When monoclinic ordered BaCaSi0.5Ge0.5O4 (Pm, no. 6) is calculated with GAM (remark: doubtful), the directionally averaged hole effective mass (harmonic mean) is 2.952 m_0.
When Mg6ZnO7 (I4/mmm) is calculated with r2SCAN meta-GGA, the directionally averaged hole effective mass (harmonic mean) is 0.840 m_0.
We ran rVV10 on monoclinic ordered LiAlS1.5Se0.5 (C2, no. 5) (remark: doubtful) and found that its directionally averaged hole effective mass (harmonic mean) is 0.735 m_0.
We ran DFT (PBEsol) on monoclinic La3BiS3 (C2/m, no. 12) and found that its directionally averaged hole effective mass (harmonic mean) is 0.377 m_0.
When triclinic Pb2AuI7 (P-1, no. 2) is calculated with r2SCAN meta-GGA (remark: doubtful), the directionally averaged hole effective mass (harmonic mean) is 1.715 m_0.
When trigonal LiIrO2 (P-3m1, no. 164) is calculated with DFT (PBEsol) (remark: doubtful), the directionally averaged hole effective mass (harmonic mean) is 1.871 m_0.
We ran WC on monoclinic ordered Sc0.5In0.25Al0.25N (P2/m, no. 10) (remark: doubtful) and found that its directionally averaged hole effective mass (harmonic mean) is 0.847 m_0.
We ran DFT (PBEsol) on cubic LiCu3TiS4 (P-43m, no. 215) and found that its directionally averaged hole effective mass (harmonic mean) is 0.714 m_0, its Hill-averaged shear modulus GH is 28.09 GPa, its modulus of elasticity (Hill average) is 72.98 GPa, its c11 is 110.1 GPa and its c12 is 35.63 GPa.
We ran LAK on triclinic KScGeBr3Cl3 (P1, no. 1) (remark: doubtful) and found that its directionally averaged hole effective mass (harmonic mean) is 2.596 m_0.
We ran r²SCAN+D3(BJ) on AgCuIn2Te4 (I-42m) (remark: doubtful: the gap is so narrow that the bands may be inverted) and found that its directionally averaged hole effective mass (harmonic mean) is 0.113 m_0.
We ran DFT (PBEsol) on monoclinic KRbLaYTe4 (P2/m, no. 10) and found that its directionally averaged hole effective mass (harmonic mean) is 0.391 m_0, its Hill-averaged shear modulus GH is 16.16 GPa, its modulus of elasticity (Hill average) is 40.71 GPa, its max. Γ phonon freq. (computed cell) is 163.4 cm-1, its alloy formation enthalpy from the P2/m parent compounds Rb2LaYTe4 and K2LaYTe4 is 6.274 meV/atom and its Poisson's ratio from the Hill-averaged bulk and shear moduli is 0.260.
When tetragonal RbNaZnO2 (I4mm, no. 107) is calculated with r2SCAN meta-GGA (remark: doubtful), the directionally averaged hole effective mass (harmonic mean) is 2.177 m_0.